Computed values

single Ga atom on unsupported 1H-phase WS2 monolayer with a pore left by removing one W and its full shell of six S, at its landing site by r2SCAN+rVV10 => Ga Bader charge -0.08 e, m_Hirshfeld(Ga) 0.03 μB, net spin magnetization 1 μB, d_min(Ga–W) 2.96 Å
yttrium interstitial in amorphous Ti42C17N41, seeded in the largest open-volume sites and relaxed, site-averaged by DFT (r2SCAN) (remark: not checked against measurements; a learned potential made the glass) => dissolution energy relative to bulk Y -2.91 eV